Au$_3$Pd$_2$Ba (No. 191), (21$\bar{3}$0) surface
functional: r2SCAN meta-GGA
surface energy σ: 1.07 J m⁻²

Pd$_2$BaSe$_4$ (No. 11), (001) surface
functional: r2SCAN meta-GGA
remark: may be polar
surface energy σ: 0.49 J m⁻²

defect chalcopyrite zinc gallium sulfide, (102) surface
functional: r2SCAN meta-GGA
surface energy σ: 0.66 J m⁻²

Cs2RbYCl6 (Fm-3m), (110) surface
functional: r2SCAN meta-GGA
surface energy σ: 0.14 J m⁻²